First-principles data

When orthorhombic vanadium monoxide (VO) (Pmmn, #59) (gap: HSE06, wavelength: 589, thickness: 500) is calculated with r2SCAN+U with independent particles and HSE06's gap, at 589 nm, the refractive index at 589 nm (for photon energies below the direct gap) is 2.38 and the birefringence at 589 nm (if below the direct band gap) is 0.116. We ran DFT (r2SCAN) on a rhombohedral rubidium dysprosium oxide RbDyO₂(10-17) slab (R-3m, #166) and found that its surface energy γ is 0.66 J m⁻². When orthorhombic Si₂Se (Cmcm, #63) is calculated with DFT (r2SCAN), the theoretical band gap is 0.14 eV. When rhombohedral PbSb₂Te₄ (R-3m, #166) (temperature: 600, bands: hse06, doping: 20) is calculated with Boltzmann transport in two models of scattering (r2SCAN's bands fitted to HSE06's, with spin-orbit coupling), the two-signed thermoelectric power at T = 600 K is 8 μV K⁻¹. When cubic Cu₆CoO₈Cl (Fm-3m, #225) is calculated with r2SCAN, with a whole hole, the absorption cross-section at the first O K-edge peak with a full core hole is 0.686 Mb. When monoclinic yttrium tantalum oxide YTa₃O₉ (P2₁/m, #11) is calculated with MS2, the ρ is 8.03 g/cm^3. When orthorhombic terbium cobalt germanide Tb₂Co₃Ge₅ (Ibam, #72) is calculated with DFT-PBEsol (remark: 4f moments left out; the magnetic order is undecided), the net magnetic moment μ is 0.05 Bohr magnetons per atom. We ran r2SCAN+rVV10 on antiperovskite Y₃AlC and found that its cell volume per atom is 23.2 Å³ per atom. When monoclinic praseodymium neodymium antimonide PrNdSb₄ (C2/m, #12) is calculated with rev-vdW-DF2, the ρ is 7.26 g/cm^3, the energy above the lowest-energy combination of other phases is 0 meV atom⁻¹ and the DOS at E_F is 0.28 per eV per atom. When hexagonal zinc niobium sulfide ZnNb₃S₆ (P6₃22, #182) is calculated with DFT (r2SCAN), the ρ is 4.89 g/cm^3, the energy above the lowest-energy combination of other phases is 22 meV atom⁻¹, the cohesive energy E_c is 5.07 eV per atom and the DOS at E_F is 0.31 per eV per atom. When orthorhombic manganese iron germanide Mn₃FeGe₂ (Amm2, #38) (gap: HSE06, wavelength: 365, period: 100, width: 30, height: 150) is calculated with Meep, on r2SCAN, the wire-grid extinction ratio (ER) at λ = 365 nm is 29.3 dB and the WGP transmission T (λ = 365 nm) is 65 %. When orthorhombic gallium orthoarsenate (GaAsO₄) (C222₁, #20) is calculated with hybrid DFT (HSE06), the net magnetic moment μ is 0.00 Bohr magnetons per atom.